Simulation summary

## initially bare Rh(111), after adsorbing 8.0 S per nm², reaction 1/2 S2(g) → S(surface), 0.75 nm² cell
r2SCAN+rVV10 results
remark: this method missed its lab check; r2SCAN+rVV10's magnetism here may be an artefact
mean reaction energy (from zero up to this coverage): -2.71 eV
mean reaction energy (from 5.4 per nm² up to this coverage): -1.65 eV

## gallium zinc oxide (amorphous, 5 Ga per 1 Zn), O atom (neighbours Ga at 1.77 Å (which has 4 O), Ga at 1.79 Å (4 O); 2.09 Å from the defect) at an O vacancy (charge +2; the missing O was bonded to 3 Ga; nearest metals Ga at 1.6 Å, Ga at 2.2 Å, Ga at 2.6 Å, Ga at 3.3 Å and Ga at 3.4 Å)
LAK ΔSCF on r2SCAN geometries results
remark: not checked against measurements; a learned potential made the glass; includes a lasting rearrangement of the glass; without the cell's charged background, about 0.2 eV higher per unit of positive charge
core-level O 1s binding-energy shift (relative to its element's mean in the defect-free film): -0.12 eV